Task: estimate the HSE06 (our DFT code, free layers: 3, k points: 12, layers: 6) result for O on the Ir(111)-supported Mo monolayer with an interlayer of Rh.
Answer: E_ads(O) at 1/4 ML -4.26 eV, E_ads(O) from 1/4 to 1/2 ML -4.38 eV and work-function change Δφ at 1/4 monolayer -0.22 eV

Q: What does r2SCAN (our DFT code, on VASP's structure) give for Se for Si in plane 2 (site 3, with 1 Ti, 2 Ge and 2 Si as neighbours) at a contact of amorphous Ti0.62(Si,Ge)0.38 on Si0.5Ge0.5, sample 2?
A: The E_seg (bulk → site) is -1.73 eV and the change in electron barrier height (ΔΦ_B,n) is -0.133 eV.

Task: estimate the BEEF-vdW (VASP) result for chemisorbed O on 1 ML Pt/Ru(0001) after dosing 30 L of O2 at 200 K.
Answer: incremental adsorption energy per atom for the last O atoms -0.30 eV and average O adsorption energy -0.25 eV

Task: estimate the r2SCAN (CP2K, relaxed, force limit: 0.015) result for silicon diffusion from Si³⁺ to Si⁴⁺ via substitutional Ge on the O site in model A of the Si(001)/SiO2 interface (across-type hop 2, ∠Si–O–Si = 124°).
Answer: E_final − E_initial for the jump 0.240 eV